Simulation summary

Formula; Space group; System; Functional; Strain perpendicular to the (0001) plane [%]
In2AlAsSb2; P3m1, trigonal; (0001) in-plane biaxial strain of +3%; r2SCAN meta-GGA; -1.679
SnMoS4; P-6m2, hexagonal; (0001) in-plane biaxial strain of -1.2%; rev-vdW-DF2; 0.515
Nb3Ta3PtAl; R3; +0.75% biaxial strain in the (0001) plane; r2SCAN meta-GGA; -0.738
MgZnSSe; P3m1; +1% biaxial strain in the (0001) plane; DFT (PBE); -0.681
2H-SnS2; -; (0001) in-plane biaxial strain of +2.4%; PBE+D3(BJ); -2.357
SnGeSb2Te5; R3m; -3.6% biaxial strain in the (0001) plane; r²SCAN+rVV10; 3.996
hcp Ir; P63/mmc; -1% biaxial strain in the (0001) plane; r2SCAN meta-GGA; 0.857
ordered Sn0.75Ge0.25S0.5Se1.5; P-3m1, trigonal; (0001) in-plane biaxial strain of +1.6%; PBE+D3(BJ); -1.936
ordered Mg0.25Cd0.25Zn0.5S; P3m1, trigonal; (0001) in-plane biaxial strain of -0.5%; DFT (PBEsol); 0.379
CdGe2SiTe5; P3m1, trigonal; (0001) in-plane biaxial strain of -1.6%; rev-vdW-DF2; 2.905
ordered Ge0.25Si0.75; R3m, rhombohedral; (0001) in-plane biaxial strain of +3%; DFT (PBE); -1.083
alpha-Ta2C; P-3m1; +1% biaxial strain in the (0001) plane; DFT (PBEsol); -0.557
FePd; P63/mmc, hexagonal; (0001) in-plane biaxial strain of -2%; DFT (PBEsol); 1.449
TaMoS4; P-6m2, hexagonal; (0001) in-plane biaxial strain of +2%; PBE+D3(BJ); -0.501
In5Al3N8; P3m1; +0.8% biaxial strain in the (0001) plane; DFT (PBE); -0.482
2H delafossite AgInO2; -; (0001) in-plane biaxial strain of -2%; DFT (PBE); 1.072